DFT results

HgSO4 (mercuric sulfate) (space group Pmn21, orthorhombic)
functional: vdW-DF2
formation energy per atom: -0.9 eV per atom
measured: formation enthalpy -707.5 kJ/mol, or -1.222 eV/atom (298 K)